Simulation summary

tetragonal Na4MoO4Te [No. 111]; r²SCAN+rVV10; conduction-band density of states effective mass: 0.45 m₀; hole density-of-states effective mass: 5.38 m₀; smallest vertical gap to the next band up among states near the conduction band edge: 0.33 eV; effective electron mass mn* in the direction of lowest mass: 0.39 m₀; maximum directional electron effective mass: 0.63 m₀; splitting between the spin-up and spin-down conduction band minima: 0.00 eV
SiC [Aem2]; a calculation of effective masses (r²SCAN on HSE06's structure, without spin-orbit coupling); conduction-band density of states effective mass: 0.40 m₀; hole density-of-states effective mass: 1.50 m₀; mean hole effective mass mh*: 1.18 m₀; smallest vertical gap to the next band up among states near the conduction band edge: 0.94 eV; effective electron mass mn* in the direction of lowest mass: 0.25 m₀; maximum directional electron effective mass: 0.58 m₀ [observed: SiC (4H, P63mc): hole mass = 1 m_e (300 K); SiC (α, wurtzite, P63mc): electron mass = 0.6 m_e]